First-principles data

Task: estimate the HSE06 result for C2InSiTi4 [P-6m2, No. 187].
Answer: DOS within ~0.2 eV of E_F 0.290 states/eV per atom

Task: estimate the PBEsol+DMFT result for Mn4Al4SiGe3 [I4mm].
Answer: long-time d-shell moment in the paramagnet (maximum over sites) 1.654 Bohr magnetons and largest unscreened (instantaneous) d-shell local moment 2.403 Bohr magnetons

Q: What does PBEsol give for Ag2BaS3SeV [P1, No. 1]?
A: The cell volume per atom is 23.1 Å^3/atom.

Q: What does HSE06 give for Pb3S2Se [Immm, No. 71]?
A: The cell volume per atom is 27.5 Å^3/atom.

Q: What does r2SCAN give for As substituting for Si (site 2 of 7) in Si7C [Pm] (1 in 28)?
A: The energy of substitution is 0.70 eV.

Q: What does PBEsol give for Ag substituting for Au in Ba2Au [P-3m1] (1 in 9)?
A: The DOS within ~0.4 eV of E_F is 0.817 states/eV per atom.

Task: estimate the PBEsol result for the (110) surface of ScNbRuRh [F-43m] (8.9 Å film).
Answer: γ_surf 1.92 J/m^2

Task: estimate the r2SCAN result for a (010)-oriented surface of aluminium antimonide [Cm, No. 8] (6.4 Å film) (remark: doubtful).
Answer: DOS within ~0.2 eV of E_F 0.230 states/eV per atom

Task: estimate the r2SCAN result for Si substituting for Al in AgAl4 [C2/m] (1 in 24).
Answer: DOS within ~0.4 eV of E_F 0.342 states/eV per atom

Task: estimate the BEEF-vdW result for a (0001)-oriented surface of InLa4Zn2 [R-3m, No. 166] (8.4 Å film).
Answer: DOS within ~0.2 eV of E_F 1.597 states/eV per atom

Q: What does r2SCAN give for a (100)-oriented surface of rutile chromium(IV) oxide [P4_2/mnm, No. 136] (8.8 Å film)?
A: The average nearest-neighbor distance is 1.842 Å, the slab thickness between the outermost nuclei is 8.440 Å and the separation of the closest pair of atoms is 1.780 Å.

Q: What does PET-MAD-S 1.6 (machine-learned potential) give for AlGa3Hg2Se4 [Cm, No. 8]?
A: The cell volume per atom is 27.4 Å^3/atom.